* α-quartz silicon(IV) oxide, C_i defect: HSE06 (remark: a lower state may be missing; this method missed its lab check) lowest stable charge -2 e
* elemental silicon, vanadium in an interstitial position: r²SCAN with HSE06 band edges (remark: a lower state may be missing; a charge may not be stable) lowest stable charge -1 e
* rutile magnesium difluoride, Si_F defect: HSE06 (remark: a charge may not be stable; a further charge may be stable) lowest stable charge -3 e
* rutile (titanium(IV) oxide), As_i defect: r²SCAN with HSE06 band edges (remark: a lower state may be missing; a further charge may be stable) lowest stable charge 0.00 e
* 4H-carborundum in P63mc, Pt_C defect, site 2a, first coordination shell 4 × Si, average site–Si distance 1.89 Å: DD-RSH-CAM (remark: a charge may not be stable) lowest stable charge -1 e
* gallium(III) antimonide, Ta_i defect: DD-RSH-CAM (remark: a lower state may be missing; a charge may not be stable; this method missed its lab check) lowest stable charge -1 e
* germanium, Ta_i defect: r²SCAN with HSE06 band edges (remark: a lower state may be missing; this method missed its lab check) lowest stable charge 0.00 e
* bixbyite diindium trioxide, Cu_i defect: HSE06 (remark: a lower state may be missing; this method missed its lab check) lowest stable charge 0.00 e
* rhombohedral barium metatitanate, Fe_Ba defect: DD-RSH-CAM (remark: the carriers may be the host's own; a charge may not be stable; a further charge may be stable; this method missed its lab check) lowest stable charge -2 e
* bixbyite yttrium sesquioxide, vanadium at the yttrium position, 24d Wyckoff site with 6 oxygen neighbors, average site–O distance 2.28 Å: DD-RSH-CAM (remark: a charge may not be stable; the carriers may be the host's own; a further charge may be stable; this method missed its lab check) lowest stable charge -2 e
* Si2ON2 in Cmc21, Sb on Si's site: HSE06 (remark: a charge may not be stable; the carriers may be the host's own; a further charge may be stable; this method missed its lab check) lowest stable charge -5 e
* orthorhombic GeAsSe in Pnna, N_i defect: DD-RSH-CAM (remark: a lower state may be missing; a further charge may be stable; this method missed its lab check) lowest stable charge -1 e